Simulation summary

formula  symmetry  system  functional  remark  surface energy γ [J m-2]
(101̄4)-oriented TaNb₄S₄ surface  R3m  -  r²SCAN  -  1.3
(102)-oriented Li₄Zn₅Ga₂SiAs₈ surface  P4̄2m  -  r²SCAN  -  0.6
(311)-oriented Cu₃MnS₄ surface  P4̄3m  -  r²SCAN  may be polar  0.6
(001)-oriented MgAlTe₂I surface  I4̄2d  -  r2SCAN+rVV10  -  0.5
MgZnTa4O12  Cmmm  (010) surface  r²SCAN  -  1.0
(001)-oriented BeSc₂Te₄ surface  Pnma  -  r2SCAN+rVV10  -  0.6
Li2FeAlO4  C2221  (111) surface  r2SCAN+U  may be polar  1.4
(311̄)-oriented GeSiB₅ surface  Cm  -  r²SCAN  may be polar  2.2
(112̄4)-oriented ScBC surface  P6₃/mmc  -  r²SCAN  -  2.0
(120)-oriented AlTe₃ surface  Ibam  -  r2SCAN+D4  perhaps lowered by a distortion  0.1
(101̄0)-oriented Zr₂CuN surface  P6₃/mmc  -  r²SCAN  -  1.6
MoGaAl  Cmcm  (151) surface  r²SCAN  -  2.0
ZnAlAsSe  R3m  (01-18) surface  r2SCAN+rVV10  -  0.8
(101̄)-oriented PaOBr₃ surface  C2/m  -  r2SCAN+rVV10  -  0.1
(100)-oriented FeNi₂₄Ga₄Ge₃ surface  Pm3̄m  -  r²SCAN  -  2.2
MgWO4  P-1  (010) surface  r²SCAN  -  0.5